Computed values

acetic acid adsorbed on hydroxylated hexagonal La2O3(0001), with 10.0 OH per nm², coverage 0.83 per nm², reacted: split into C2H3O2 (on La) and H (on O), 1 O-H bond opened
functional: r2SCAN+rVV10
remark: not checked against measurements; one of several forms of this termination; the surface is metastable, as it has a lower form; other products may be lower
E_ads for reactive adsorption from the gas phase (negative if exothermic): -1.98 eV

CH2C* → CH2* + C* on Si-terminated Mo5Si3(110)
functional: rev-vdW-DF2
remark: this method missed its lab check; the barrier may be too low, as DFT didn't follow the whole path
forward barrier E_a,fwd, referenced to the adsorbed reactant: 1.65 eV

the reaction CH3CH* → CH3C* + H* on W(110)
functional: harmonic transition-state theory on rev-vdW-DF2
remark: this method missed its lab check on barriers
base-10 logarithm of the per-site reverse rate constant in s⁻¹ at 300 °C and unit coverages: 3.3

SiMe3(OMe) adsorbed on bare RuAl(110), non-dissociative adsorption, θ = 1.00 nm⁻²
functional: rev-vdW-DF2
remark: the same calculation in r2SCAN+rVV10 missed its lab check; at best metastable, as a reacted form is lower in r2SCAN+rVV10
electronic adsorption energy ΔE_ads, exothermic negative: -0.85 eV

Si2H6 on Ni/Si-terminated NiSi(111) with preadsorbed Cp (1.9 nm⁻²), supercell area of 1.54 nm²
functional: r2SCAN+rVV10//rev-vdW-DF2
remark: the same calculation in rev-vdW-DF2 missed its lab check on clean surfaces
adsorbate binding energy (negative = attractive): -0.47 eV

product complex for the gas-phase ligand-exchange reaction TiF4 + AlH(CH3)2 → TiHF3 + Al(CH3)2F, calculated as a singlet
functional: ωB97X-D3(BJ)
separation of the aluminum and fluorine atoms between which the reaction forms a bond: 1.82 Å
Mayer bond order of the Al–F bond formed in the reaction: 0.57

Al7BN8 (Cm), carbon incorporated on the aluminum sublattice (C_Al), ordered compound, not a random alloy, Wyckoff site 4b, 4 × N at d_avg = 1.90 Å
functional: HSE06
nearest-neighbour C–N distance, charge state +1: 1.34 Å
C off-site displacement, q = +1: 0.38 Å
nearest-neighbour C–N distance, charge state -1: 1.51 Å
C off-site displacement, q = -1: 0.92 Å

Lu-doped wurtzite Al0.83Sc0.17N with Lu on 8.33% of cation sites, no applied stress, one SQS realization with cell contents Al36Sc8Lu4N48
functional: HSE06
remark: the same calculation in r2SCAN+rVV10 missed its lab check
ε∞ (E ⊥ c): 4.61
ε_∞,∥: 4.82